Simulation summary

In4O5Te (C2/m) by r²SCAN → average distance from the O site to its first coordination shell 2.393 angstrom
SbO2 (C2/m) by r2SCAN+D3(BJ) → average distance from the O site to its first coordination shell 1.969 angstrom
Zn2PbCs2O4 (C2/m) by PBEsol → average distance from the O site to its first coordination shell 2.016 angstrom
TiHfO6 (Pm) by r2SCAN+D3(BJ) → average distance from the O site to its first coordination shell 1.902 angstrom